First-principles data

[r2SCAN+rVV10] polar o-phase (Pca21) ZrO2(001) with RhAl(110) top and bottom contacts shorted together, 8 cation planes thick, CsCl-type RhAl strained to fit the film, abrupt single-domain model, polarization counted from cubic fluorite, polarized from bottom to top, with one O moved from the film's outermost layer into the electrode at the top interface, one per 80 Å², neutral cell (remark: not checked against measurements; an electrode reconstructed; the defect may be spread over several sites): distance from the vacancy to the nearest Zr atom after relaxation = 1.85 angstrom, distance from the vacancy to the nearest Rh atom after relaxation = 1.81 angstrom, distance from the vacancy to the nearest O atom after relaxation = 2.45 angstrom, distance from the vacancy to the nearest Al atom after relaxation = 2.09 angstrom, relaxed nearest-neighbour distance from the displaced O to Rh = 2.17 angstrom, distance from the moved O to the nearest O (after relaxation) = 2.98 Å
[r2SCAN+rVV10] a shorted capacitor of polar (Pca21) Hf0.5Zr0.5O2 (111) between Ir(111) electrodes, 6 cation planes thick, ordered alloy, fcc Ir strained to fit the film, abrupt single-domain model, polarization counted from cubic fluorite, polarized from bottom to top, with one O vacancy just above cation plane 5 from the bottom (by its place in the cubic fluorite), on a site that is fourfold in the bulk, one per 45 Å², neutral cell (remark: not checked against measurements): distance from the vacancy to the nearest Zr atom after relaxation = 2.39 angstrom, distance from the vacancy to the nearest O atom after relaxation = 2.24 angstrom, distance from the vacancy to the nearest Hf atom after relaxation = 2.29 angstrom